Computed values

compound & space group & system & method & remark & result \\
\hline
(010) monoclinic PdAu6In2 surface & C2/m, monoclinic & 8.2 Å film & hybrid DFT (HSE06) & - & calculated band gap 0.00 eV \\
chalcopyrite ZnGeAs2 & - & point defect In_Ge, 1 in 10 & DFT (r2SCAN) & doubtful & energy of substitution 0.02 eV \\
(100) tetragonal Mn4Co3Ni surface & I4/mmm, tetragonal & 6.0 Å film & HSE12 & - & magnetic moment per atom 2.76 Bohr magnetons per atom \\
Mg2CuGaSe4 & I-42m & Cl substituting for Se, 1 in 20 & DFT-PBEsol & - & energy of substitution 0.38 eV \\
In8Se & I4/mmm & (110) surface, 16.0 Å film & DFT-PBEsol & - & density of states N(E) averaged over approximately EF ± 0.2 eV 0.430 states/eV per atom \\
Ti4TaRu3Al2 & P4mm & - & DFT-PBEsol & - & min. optical phonon freq. at Γ (imag. as negative) 58.86 cm-1 \\
cubic AgSnBi & F-43m, cubic & - & LAK & - & heat of formation 0.23 eV atom⁻¹ \\
tetragonal MnB & I4_1/amd, tetragonal & - & DFT-PBEsol & - & density of states N(E) averaged over approximately EF ± 0.4 eV 0.745 states/eV per atom; spin polarization around the Fermi energy 25.84 %; largest atomic spin magnetic moment 1.546 μ_B \\